DFT results

harmonic transition-state theory on r2SCAN+rVV10//rev-vdW-DF2 gives the surface reaction SiCl$_{3}$N(CH$_{3}$)$_{2}$* → SiCl$_{2}$N(CH$_{3}$)$_{2}$* + Cl* on the Si-terminated PtSi(011) surface (axes b < a < c) (remark: the same calculation in rev-vdW-DF2 missed its lab check on barriers) a 200 °C forward rate constant, log10(k/s⁻¹) of 6.6, a 300 °C forward rate constant, log10(k/s⁻¹) of 7.6, a 400 °C forward rate constant, log10(k/s⁻¹) of 8.4, a log10 of the reverse rate constant in s⁻¹ at 300 °C, per site at unit coverages of -7.1 and a log10 of the reactive sticking probability at 300 °C of -1.9. harmonic transition-state theory on optB88-vdW//rev-vdW-DF2 gives the reaction Ru(cyclo[C(CHCH3)CHCHCHCHCH])(CH2CHCHCH2)* → Ru(CH2CHCHCH2)* + cyclo[C(CHCH3)CHCHCHCHCH]* on Ru(0001) (remark: the same calculation in rev-vdW-DF2 missed its lab check on barriers; the saddle has no imaginary mode on a rigid slab; the barrier may be too low, as DFT didn't follow the whole path) a 200 °C forward rate constant, log10(k/s⁻¹) of 8.5, a 300 °C forward rate constant, log10(k/s⁻¹) of 9.3, a 400 °C forward rate constant, log10(k/s⁻¹) of 9.9 and a log10 of the reverse rate constant in s⁻¹ at 300 °C, per site at unit coverages of 6.2. harmonic transition-state theory on RPBE//rev-vdW-DF2 predicts that the decomposition of chemisorbed or physisorbed CH$_{3}$N to surface-bound CH$_{2}$N and H on Hf/N-terminated HfN(100) (remark: the program warned about an electronic state) has a 200 °C forward rate constant, log10(k/s⁻¹) of 5.7, a 300 °C forward rate constant, log10(k/s⁻¹) of 6.9, a 400 °C forward rate constant, log10(k/s⁻¹) of 7.7 and a log10 of the reverse rate constant in s⁻¹ at 300 °C, per site at unit coverages of 6.5. harmonic transition-state theory on r2SCAN+rVV10//rev-vdW-DF2 gives Mo((CH$_{3}$)$_{3}$CN)2* → Mo((CH$_{3}$)$_{3}$CN)* + (CH$_{3}$)$_{3}$CN* on the Mo(111) surface (remark: the same calculation in rev-vdW-DF2 missed its lab check on barriers) a 200 °C forward rate constant, log10(k/s⁻¹) of -1.1, a 300 °C forward rate constant, log10(k/s⁻¹) of 1.4, a 400 °C forward rate constant, log10(k/s⁻¹) of 3.1 and a log10 of the reverse rate constant in s⁻¹ at 300 °C, per site at unit coverages of 7.2. harmonic transition-state theory on optB88-vdW//rev-vdW-DF2 gives Mo(OH)* + H* → Mo* + H$_{2}$O* on Mo$_{3}$Si (110), Si-terminated surface (remark: the same calculation in rev-vdW-DF2 missed its lab check on barriers; the saddle is only one stage's, and another may be higher; DFT didn't follow the whole path) a log10(k$_{f}$/s⁻¹) at 200 °C, per site at unit coverages of -5.3, a log10(k$_{f}$/s⁻¹) at 300 °C, per site at unit coverages of -2.2, a log10(k$_{f}$/s⁻¹) at 400 °C, per site at unit coverages of 0.0 and a log10 of the reverse rate constant in s⁻¹ at 300 °C, per site at unit coverages of 6.3. harmonic transition-state theory on r2SCAN+rVV10//rev-vdW-DF2 gives the splitting of Nb(CH$_{3}$)$_{3}$Cl$_{2}$* into Nb(CH$_{3}$)$_{2}$Cl$_{2}$* and CH$_{3}$* on the NbSi$_{2}$(10$\bar{1}$2) surface with silicon as the outermost layer (remark: the same calculation in rev-vdW-DF2 missed its lab check on barriers) a 200 °C forward rate constant, log10(k/s⁻¹) of 11.3, a 300 °C forward rate constant, log10(k/s⁻¹) of 11.7, a 400 °C forward rate constant, log10(k/s⁻¹) of 11.9 and a log10 of the reactive sticking probability at 300 °C of 0.0. harmonic transition-state theory on r2SCAN+rVV10//rev-vdW-DF2 predicts that the reaction Al(CH3CH(CH2)CH3)2I* → Al(CH3CH(CH2)CH3)2* + I* on Al-terminated γ-TiAl(110) (remark: the same calculation in rev-vdW-DF2 missed its lab check on barriers; only an estimate, as no saddle converged; the slab's lower magnetic state isn't used) has a 200 °C forward rate constant, log10(k/s⁻¹) of 11.8, a 300 °C forward rate constant, log10(k/s⁻¹) of 12.0, a 400 °C forward rate constant, log10(k/s⁻¹) of 12.1, a log10 of the reverse rate constant in s⁻¹ at 300 °C, per site at unit coverages of 11.0 and a log10 of the reactive sticking probability at 300 °C of 0.0. harmonic transition-state theory on r2SCAN+rVV10//rev-vdW-DF2 gives the reaction (Cp)* → cyclo[CCHCHCHCH]* + H* on Si-terminated IrSi(011) (axes b < a < c) (remark: the same calculation in rev-vdW-DF2 missed its lab check on barriers) a 200 °C forward rate constant, log10(k/s⁻¹) of 2.6, a 300 °C forward rate constant, log10(k/s⁻¹) of 4.5, a 400 °C forward rate constant, log10(k/s⁻¹) of 5.9 and a log10 of the reverse rate constant in s⁻¹ at 300 °C, per site at unit coverages of 4.3. harmonic transition-state theory on r2SCAN+rVV10//rev-vdW-DF2 predicts that the reaction Ir(C2H4)2(Cp)* + O* → Ir(C2H4)2* + cyclo[CH(O)CHCHCHCH]* on Ir(111) (remark: the same calculation in rev-vdW-DF2 missed its lab check on barriers; only an estimate, as no saddle converged) has a log10(k$_{f}$/s⁻¹) at 200 °C, per site at unit coverages of 11.0, a log10(k$_{f}$/s⁻¹) at 300 °C, per site at unit coverages of 11.2, a log10(k$_{f}$/s⁻¹) at 400 °C, per site at unit coverages of 11.4 and a log10 of the reverse rate constant in s⁻¹ at 300 °C, per site at unit coverages of -11.1. harmonic transition-state theory on rev-vdW-DF2 gives the reaction CH2CHCH2* → CH2CHCH* + H* on Co/Si-terminated CoSi(100) (remark: this method missed its lab check on barriers; the barrier may be too low, as DFT didn't follow the whole path) a 200 °C forward rate constant, log10(k/s⁻¹) of 2.0, a 300 °C forward rate constant, log10(k/s⁻¹) of 4.1, a 400 °C forward rate constant, log10(k/s⁻¹) of 5.6 and a log10 of the reverse rate constant in s⁻¹ at 300 °C, per site at unit coverages of 7.7. harmonic transition-state theory on r2SCAN+rVV10//rev-vdW-DF2 predicts that the Ru(C2H5)F4* + H* -> RuF4* + C2H6* step on the Al-terminated RuAl(100) slab (remark: the same calculation in rev-vdW-DF2 missed its lab check on barriers; the saddle is only one stage's, and another may be higher; a much lower path may exist; DFT didn't follow the whole path) has a log10(k$_{f}$/s⁻¹) at 200 °C, per site at unit coverages of -0.3, a log10(k$_{f}$/s⁻¹) at 300 °C, per site at unit coverages of 2.0, a log10(k$_{f}$/s⁻¹) at 400 °C, per site at unit coverages of 3.6 and a log10 of the reverse rate constant in s⁻¹ at 300 °C, per site at unit coverages of -2.7. harmonic transition-state theory on r2SCAN+rVV10//rev-vdW-DF2 gives the decomposition of chemisorbed or physisorbed TiNBr$_{2}$ to surface-bound TiNBr and Br on N/Ti-terminated TiN(100) (remark: the same calculation in rev-vdW-DF2 missed its lab check on barriers; the saddle has no imaginary mode on a rigid slab) a 200 °C forward rate constant, log10(k/s⁻¹) of -1.4, a 300 °C forward rate constant, log10(k/s⁻¹) of 1.1, a 400 °C forward rate constant, log10(k/s⁻¹) of 2.8 and a log10 of the reverse rate constant in s⁻¹ at 300 °C, per site at unit coverages of 8.9. harmonic transition-state theory on optB88-vdW//rev-vdW-DF2 gives the surface reaction CH$_{2}$NC(ads) + O(ads) → CHNC(ads) + OH(ads) on Ni(111) (remark: the same calculation in rev-vdW-DF2 missed its lab check on barriers) a log10(k$_{f}$/s⁻¹) at 200 °C, per site at unit coverages of -3.6, a log10(k$_{f}$/s⁻¹) at 300 °C, per site at unit coverages of -0.8, a log10(k$_{f}$/s⁻¹) at 400 °C, per site at unit coverages of 1.1 and a log10 of the reverse rate constant in s⁻¹ at 300 °C, per site at unit coverages of 3.7. harmonic transition-state theory on RPBE//rev-vdW-DF2 gives the reaction cyclo[CH2CH2CH2CH2CH2CH2]* → cyclo[CH2CH2CH2CH2CH2CH]* + H* on Al-terminated Al3Ti(110) (remark: the reactant is unbound in this method, so this means little) a 200 °C forward rate constant, log10(k/s⁻¹) of -6.4, a 300 °C forward rate constant, log10(k/s⁻¹) of -3.1 and a 400 °C forward rate constant, log10(k/s⁻¹) of -0.8. harmonic transition-state theory on optB88-vdW//rev-vdW-DF2 predicts that the reaction HI* → H* + I* on Si-terminated tetragonal MoSi2(112) precovered with 14.5 O per nm² (1.24 nm² cell) (remark: the same calculation in rev-vdW-DF2 missed its lab check on clean surfaces' barriers; the surface itself rearranges; the layer has a lower arrangement that the search missed; may include a further rebuilding of the surface) has a 200 °C forward rate constant, log10(k/s⁻¹) of 11.3, a 300 °C forward rate constant, log10(k/s⁻¹) of 11.5 and a 400 °C forward rate constant, log10(k/s⁻¹) of 11.7. harmonic transition-state theory on rev-vdW-DF2 predicts that the surface reaction cyclo[CH(SiH$_{3}$)CHCHCHCH](ads) → cyclo[CH(SiH$_{2}$)CHCHCHCH](ads) + H(ads) on NiSi(111) with mixed Ni/Si termination (remark: this method missed its lab check on barriers; no saddle, as the path falls straight to the products) has a 200 °C forward rate constant, log10(k/s⁻¹) of 9.4, a 300 °C forward rate constant, log10(k/s⁻¹) of 10.0, a 400 °C forward rate constant, log10(k/s⁻¹) of 10.4, a log10 of the reverse rate constant in s⁻¹ at 300 °C, per site at unit coverages of 2.5 and a log10 of the reactive sticking probability at 300 °C of 0.0. harmonic transition-state theory on r2SCAN+rVV10//rev-vdW-DF2 gives the elementary step *AlH$_{3}$F + *WOF$_{3}$ → *WHOF$_{3}$ + *AlH$_{2}$F on the W(110) surface (remark: the same calculation in rev-vdW-DF2 missed its lab check on barriers; the saddle is only one stage's, and another may be higher; DFT didn't follow the whole path) a log10(k$_{f}$/s⁻¹) at 200 °C, per site at unit coverages of -0.9, a log10(k$_{f}$/s⁻¹) at 300 °C, per site at unit coverages of 1.5, a log10(k$_{f}$/s⁻¹) at 400 °C, per site at unit coverages of 3.3 and a log10 of the reverse rate constant in s⁻¹ at 300 °C, per site at unit coverages of 7.5. harmonic transition-state theory on rev-vdW-DF2 gives the splitting of surface-bound CH$_{2}$CHCCH into surface-bound CH$_{2}$CHCC and one hydrogen adatom on the (001) face of beta-Mo$_{2}$N terminated by molybdenum and nitrogen (remark: this method missed its lab check on barriers; the program warned about an electronic state) a 200 °C forward rate constant, log10(k/s⁻¹) of 9.4, a 300 °C forward rate constant, log10(k/s⁻¹) of 10.0, a 400 °C forward rate constant, log10(k/s⁻¹) of 10.5, a log10 of the reverse rate constant in s⁻¹ at 300 °C, per site at unit coverages of 8.4 and a log10 of the reactive sticking probability at 300 °C of 0.0. harmonic transition-state theory on optB88-vdW//rev-vdW-DF2 gives the reaction star-C4* → CCC* + C* on Si-terminated tetragonal WSi2(112) (star-C4: three bare carbon atoms around a fourth) (remark: the same calculation in rev-vdW-DF2 missed its lab check on barriers; the surface itself rearranges) a 200 °C forward rate constant, log10(k/s⁻¹) of 6.1, a 300 °C forward rate constant, log10(k/s⁻¹) of 7.5, a 400 °C forward rate constant, log10(k/s⁻¹) of 8.4 and a log10 of the reverse rate constant in s⁻¹ at 300 °C, per site at unit coverages of 2.7. harmonic transition-state theory on r2SCAN+rVV10//rev-vdW-DF2 gives Al(Me-amd)(C$_{2}$H$_{5}$)* → Al(C$_{2}$H$_{5}$)* + Me-amd* on Al/Ni-terminated NiAl(110) (Me-amd: N,N'-dimethylacetamidinate) (remark: the same calculation in rev-vdW-DF2 missed its lab check on barriers; DFT didn't follow the whole path) a 200 °C forward rate constant, log10(k/s⁻¹) of 6.3, a 300 °C forward rate constant, log10(k/s⁻¹) of 7.2, a 400 °C forward rate constant, log10(k/s⁻¹) of 7.9 and a log10 of the reverse rate constant in s⁻¹ at 300 °C, per site at unit coverages of 10.7. harmonic transition-state theory on optB88-vdW//rev-vdW-DF2 gives isomerization of the cyclic adsorbate cyclo[CCH(O)CHCHCH]* to ring-opened CCHCHCHCHO* on Rh(211) (remark: the same calculation in rev-vdW-DF2 missed its lab check on barriers) a 200 °C forward rate constant, log10(k/s⁻¹) of 5.6, a 300 °C forward rate constant, log10(k/s⁻¹) of 7.1, a 400 °C forward rate constant, log10(k/s⁻¹) of 8.1 and a 300 °C reverse rate constant, log10(k/s⁻¹) of -1.9. harmonic transition-state theory on r2SCAN+rVV10//rev-vdW-DF2 gives CHCHCCHCH* → CHCHCCHC* + H* on C49 TiSi$_{2}$(021) (Si-terminated, a < c < b setting) (remark: the same calculation in rev-vdW-DF2 missed its lab check on barriers) a 200 °C forward rate constant, log10(k/s⁻¹) of 6.5, a 300 °C forward rate constant, log10(k/s⁻¹) of 7.7, a 400 °C forward rate constant, log10(k/s⁻¹) of 8.5 and a log10 of the reverse rate constant in s⁻¹ at 300 °C, per site at unit coverages of 9.0. harmonic transition-state theory on optB88-vdW//rev-vdW-DF2 gives the reaction Rh(C2H4)(Cp)* → Rh(Cp)* + C2H4* on Si-terminated MnP-type RhSi(011) (axes b < a < c) (remark: the same calculation in rev-vdW-DF2 missed its lab check on barriers) a 200 °C forward rate constant, log10(k/s⁻¹) of 9.3, a 300 °C forward rate constant, log10(k/s⁻¹) of 10.1, a 400 °C forward rate constant, log10(k/s⁻¹) of 10.7 and a log10 of the reverse rate constant in s⁻¹ at 300 °C, per site at unit coverages of 4.0. harmonic transition-state theory on rev-vdW-DF2 predicts that the reaction Al(C2H5)2(EtCp)* → Al(C2H5)(EtCp)* + C2H5* on Al/Ir-terminated IrAl(110) (remark: this method missed its lab check on barriers) has a 200 °C forward rate constant, log10(k/s⁻¹) of 8.4, a 300 °C forward rate constant, log10(k/s⁻¹) of 9.3, a 400 °C forward rate constant, log10(k/s⁻¹) of 10.0, a log10 of the reverse rate constant in s⁻¹ at 300 °C, per site at unit coverages of 6.3 and a log10 of the reactive sticking probability at 300 °C of 0.0.